Computed values

gas-phase reaction InMe2(OiPr) + NH3 → InMe2(NH2) + iPrOH | PBE0-D3(BJ) | magnitude of the imaginary frequency at the transition state 942 cm⁻¹ | d(N-H) of the breaking bond in the transition state 1.340 Å | d(In-O) of the breaking bond in the transition state 2.251 Å | length of the incipient O-H bond at the first-order saddle point 1.176 Å | length of the incipient In-N bond at the first-order saddle point 2.202 Å
gas-phase reaction Hf(CH3O)(MeCp)2(CH3) → Hf(cyclo[C(CH2)CHCHCHCH])(MeCp)(CH3) + CH3OH | PBE0-D3(BJ) | absolute value of the TS imaginary frequency 913 cm⁻¹ | C–H distance in the transition state, breaking bond 1.559 Å | Hf–O distance in the transition state, breaking bond 2.224 Å | transition-state O–H distance for the bond being formed 1.124 Å
gas-phase reaction ZnCl(OEt) → ZnCl(OH) + C2H4 | PBE0-D3(BJ) | magnitude of the imaginary frequency at the transition state 1663 cm⁻¹ | d(C-H) of the breaking bond in the transition state 1.492 Å | d(O-C) of the breaking bond in the transition state 1.750 Å | length of the incipient O-H bond at the first-order saddle point 1.173 Å
the gas-phase reaction GeH3(NHMe) → GeH2 + MeNH2 | PBE0-D3(BJ) | magnitude of the imaginary frequency at the transition state 1521 cm⁻¹ | d(Ge-H) of the breaking bond in the transition state 1.614 Å | d(Ge-N) of the breaking bond in the transition state 1.996 Å | length of the incipient N-H bond at the first-order saddle point 1.485 Å
gas-phase reaction Al(NEt2)3 → AlH(NEt2)2 + EtN=CHMe | PBE0-D3(BJ) | magnitude of the imaginary frequency at the transition state 555 cm⁻¹ | d(C-H) of the breaking bond in the transition state 1.771 Å | d(Al-N) of the breaking bond in the transition state 1.971 Å | length of the incipient Al-H bond at the first-order saddle point 1.720 Å
gas-phase reaction Si(OMe)3(OiPr) → Si(OH)(OMe)3 + propene | PBE0-D3(BJ) | magnitude of the imaginary frequency at the transition state 1553 cm⁻¹ | d(C-H) of the breaking bond in the transition state 1.268 Å | d(O-C) of the breaking bond in the transition state 2.120 Å | length of the incipient O-H bond at the first-order saddle point 1.421 Å
gas-phase reaction PH3 + H2O → PH2(OH) + H2 | PBE0-D3(BJ) | magnitude of the imaginary frequency at the transition state 1311 cm⁻¹ | d(O-H) of the breaking bond in the transition state 1.107 Å | d(P-H) of the breaking bond in the transition state 1.791 Å | interatomic distance of the forming hydrogen-hydrogen bond in the transition structure 1.168 Å | length of the incipient P-O bond at the first-order saddle point 1.913 Å
gas-phase reaction Si(NHMe)(NMe2)3 → SiH(NMe2)3 + HN=CH2 | PBE0-D3(BJ) | magnitude of the imaginary frequency at the transition state 543 cm⁻¹ | d(C-H) of the breaking bond in the transition state 1.487 Å | d(Si-N) of the breaking bond in the transition state 2.204 Å | length of the incipient Si-H bond at the first-order saddle point 1.630 Å
the gas-phase reaction Co(MeCp)(cod) + H2 → CoH(cod) + MeCpH, cod: 1,5-cyclooctadiene | PBE0-D3(BJ) | magnitude of the imaginary frequency at the transition state 896 cm⁻¹ | breaking H-H bond length in the transition state 1.315 Å | d(Co-C) of the breaking bond in the transition state 2.154 Å | length of the incipient C-H bond at the first-order saddle point 1.393 Å | length of the incipient Co-H bond at the first-order saddle point 1.528 Å
the gas-phase reaction V(OtBu)4 + NH3 → V(NH2)(OtBu)3 + tBuOH | PBE0-D3(BJ) | magnitude of the imaginary frequency at the transition state 983 cm⁻¹ | d(N-H) of the breaking bond in the transition state 1.282 Å | d(V-O) of the breaking bond in the transition state 2.136 Å | length of the incipient O-H bond at the first-order saddle point 1.181 Å | length of the incipient V-N bond at the first-order saddle point 2.077 Å
gas-phase reaction Fe(Me-amd)3 + H2O → Fe(OH)(Me-amd)2 + HMe-amd, Me-amd: N,N'-dimethylacetamidinato | PBE0-D3(BJ) (remark: a ground state's spin is unsure) | magnitude of the imaginary frequency at the transition state 79 cm⁻¹ | d(O-H) of the breaking bond in the transition state 0.997 Å | d(Fe-N) of the breaking bond in the transition state 3.058 Å | length of the incipient N-H bond at the first-order saddle point 1.702 Å | length of the incipient Fe-O bond at the first-order saddle point 2.911 Å
gas-phase reaction GaH2(iPr) → GaH3 + propene | PBE0-D3(BJ) | magnitude of the imaginary frequency at the transition state 850 cm⁻¹ | d(C-H) of the breaking bond in the transition state 1.669 Å | d(Ga-C) of the breaking bond in the transition state 2.152 Å | length of the incipient Ga-H bond at the first-order saddle point 1.665 Å
gas-phase reaction InH3 + H2O → InH2(OH) + H2 | PBE0-D3(BJ) | magnitude of the imaginary frequency at the transition state 1182 cm⁻¹ | d(O-H) of the breaking bond in the transition state 1.334 Å | d(In-H) of the breaking bond in the transition state 2.054 Å | interatomic distance of the forming hydrogen-hydrogen bond in the transition structure 0.967 Å | length of the incipient In-O bond at the first-order saddle point 2.166 Å
the gas-phase reaction AlMe2(NiPr2) → AlHMe2 + iPrN=CMe2 | PBE0-D3(BJ) | magnitude of the imaginary frequency at the transition state 488 cm⁻¹ | d(C-H) of the breaking bond in the transition state 1.810 Å | d(Al-N) of the breaking bond in the transition state 1.987 Å | length of the incipient Al-H bond at the first-order saddle point 1.686 Å
gas-phase reaction SiF3(StBu) → SiF3(SH) + Me2C=CH2 | PBE0-D3(BJ) | magnitude of the imaginary frequency at the transition state 678 cm⁻¹ | d(C-H) of the breaking bond in the transition state 1.172 Å | d(S-C) of the breaking bond in the transition state 3.034 Å | length of the incipient S-H bond at the first-order saddle point 2.108 Å
gas-phase reaction TaCl4(OEt) → TaCl4(OH) + C2H4 | PBE0-D3(BJ) | magnitude of the imaginary frequency at the transition state 707 cm⁻¹ | d(C-H) of the breaking bond in the transition state 1.209 Å | d(O-C) of the breaking bond in the transition state 2.315 Å | length of the incipient O-H bond at the first-order saddle point 1.763 Å
gas-phase reaction SiHMe(OEt)2 + HF → SiMeF(OEt)2 + H2 | PBE0-D3(BJ) | magnitude of the imaginary frequency at the transition state 909 cm⁻¹ | d(F-H) of the breaking bond in the transition state 1.217 Å | d(Si-H) of the breaking bond in the transition state 1.722 Å | interatomic distance of the forming hydrogen-hydrogen bond in the transition structure 0.947 Å | length of the incipient Si-F bond at the first-order saddle point 2.031 Å
gas-phase reaction Ru(EtCp)(dmpd) + H2O → Ru(dmpd)(OH) + EtCpH, dmpd: 2,4-dimethylpentadienyl | PBE0-D3(BJ) | magnitude of the imaginary frequency at the transition state 1072 cm⁻¹ | d(O-H) of the breaking bond in the transition state 1.307 Å | d(Ru-C) of the breaking bond in the transition state 2.969 Å | length of the incipient C-H bond at the first-order saddle point 1.296 Å | length of the incipient Ru-O bond at the first-order saddle point 2.059 Å
gas-phase reaction Mo((CH3)3CN)2(N(CH3)2)2 → Mo((CH3)3CN)2(CH3NCH2) + HN(CH3)2 | PBE0-D3(BJ) | absolute value of the TS imaginary frequency 1533 cm⁻¹ | C–H distance in the transition state, breaking bond 1.462 Å | Mo–N distance in the transition state, breaking bond 2.126 Å | transition-state N–H distance for the bond being formed 1.342 Å
gas-phase reaction Al(CH3CH(CH3)O)(C2H5)2 → AlH(CH3CH(CH3)O)(C2H5) + C2H4 | PBE0-D3(BJ) | absolute value of the TS imaginary frequency 644 cm⁻¹ | C–H distance in the transition state, breaking bond 1.741 Å | Al–C distance in the transition state, breaking bond 2.142 Å | transition-state Al–H distance for the bond being formed 1.676 Å
gas-phase reaction Sc(OtBu)3 + NH3 → Sc(NH2)(OtBu)2 + tBuOH | PBE0-D3(BJ) | magnitude of the imaginary frequency at the transition state 667 cm⁻¹ | d(N-H) of the breaking bond in the transition state 1.454 Å | d(Sc-O) of the breaking bond in the transition state 2.127 Å | length of the incipient O-H bond at the first-order saddle point 1.118 Å | length of the incipient Sc-N bond at the first-order saddle point 2.147 Å
gas-phase reaction ScEt3 + NH3 → ScEt2(NH2) + C2H6 | PBE0-D3(BJ) | magnitude of the imaginary frequency at the transition state 1310 cm⁻¹ | d(N-H) of the breaking bond in the transition state 1.311 Å | d(Sc-C) of the breaking bond in the transition state 2.369 Å | length of the incipient C-H bond at the first-order saddle point 1.472 Å | length of the incipient Sc-N bond at the first-order saddle point 2.135 Å
gas-phase reaction AlH(CH3)F → Al(CH3) + HF | PBE0-D3(BJ) | absolute value of the TS imaginary frequency 1244 cm⁻¹ | Al–F distance in the transition state, breaking bond 1.941 Å | Al–H distance in the transition state, breaking bond 1.74 Å | transition-state F–H distance for the bond being formed 1.184 Å
the gas-phase reaction SiMe2(OMe)2 + HF → SiMeF(OMe)2 + CH4 | PBE0-D3(BJ) | magnitude of the imaginary frequency at the transition state 834 cm⁻¹ | d(F-H) of the breaking bond in the transition state 1.223 Å | d(Si-C) of the breaking bond in the transition state 2.134 Å | length of the incipient C-H bond at the first-order saddle point 1.299 Å | length of the incipient Si-F bond at the first-order saddle point 2.046 Å
gas-phase reaction Hf(MeCp)Et3 → Hf(MeCp)HEt2 + C2H4 | ωB97M-V | magnitude of the imaginary frequency at the transition state 220 cm⁻¹ | d(C-H) of the breaking bond in the transition state 1.881 Å | d(Hf-C) of the breaking bond in the transition state 2.546 Å | length of the incipient Hf-H bond at the first-order saddle point 1.883 Å
gas-phase reaction Ti(tBu)(OMe)3 → TiH(OMe)3 + Me2C=CH2 | PBE0-D3(BJ) | magnitude of the imaginary frequency at the transition state 444 cm⁻¹ | d(C-H) of the breaking bond in the transition state 1.678 Å | d(Ti-C) of the breaking bond in the transition state 2.471 Å | length of the incipient Ti-H bond at the first-order saddle point 1.726 Å
gas-phase reaction TiCp(NMe2)3 + SiH4 → TiCpH(NMe2)2 + SiH3(NMe2) | PBE0-D3(BJ) | magnitude of the imaginary frequency at the transition state 247 cm⁻¹ | d(Si-H) of the breaking bond in the transition state 1.607 Å | d(Ti-N) of the breaking bond in the transition state 2.249 Å | length of the incipient Ti-H bond at the first-order saddle point 1.874 Å | length of the incipient N-Si bond at the first-order saddle point 1.922 Å
gas-phase reaction Zr(N(CH3)2)3Cp → Zr(CH3NCH2)(N(CH3)2)Cp + HN(CH3)2 | PBE0-D3(BJ) | absolute value of the TS imaginary frequency 1412 cm⁻¹ | C–H distance in the transition state, breaking bond 1.499 Å | Zr–N distance in the transition state, breaking bond 2.249 Å | transition-state N–H distance for the bond being formed 1.299 Å
gas-phase reaction CdH2 → Cd + H2 | ωB97M-V (remark: spin-contaminated) | magnitude of the imaginary frequency at the transition state 435 cm⁻¹ | shortest Cd-H distance in the transition state (breaking bond) 1.778 Å | longest Cd-H distance in the transition state (breaking bond) 1.955 Å | interatomic distance of the forming hydrogen-hydrogen bond in the transition structure 1.776 Å
gas-phase reaction Al(CH3CH(CH3)O)(CH3)2 → AlH(CH3)2 + CH3C(CH3)O | PBE0-D3(BJ) | absolute value of the TS imaginary frequency 183 cm⁻¹ | C–H distance in the transition state, breaking bond 2.182 Å | Al–O distance in the transition state, breaking bond 1.966 Å | transition-state Al–H distance for the bond being formed 1.652 Å
gas-phase reaction SnCl3(NHEt) → SnCl3(NH2) + C2H4 | PBE0-D3(BJ) | magnitude of the imaginary frequency at the transition state 1223 cm⁻¹ | d(C-H) of the breaking bond in the transition state 1.681 Å | d(N-C) of the breaking bond in the transition state 1.539 Å | length of the incipient N-H bond at the first-order saddle point 1.159 Å
gas-phase reaction Mg(OiPr)2 → MgH(OiPr) + Me2CO | PBE0-D3(BJ) | magnitude of the imaginary frequency at the transition state 365 cm⁻¹ | d(C-H) of the breaking bond in the transition state 2.037 Å | d(Mg-O) of the breaking bond in the transition state 1.992 Å | length of the incipient Mg-H bond at the first-order saddle point 1.782 Å